{"compound": "Hf(MeCp)N adsorbed on Hf/N-terminated HfN(100)", "method": "rev-vdW-DF2", "Hf–N bond length in the adsorbate [Å]": 1.93}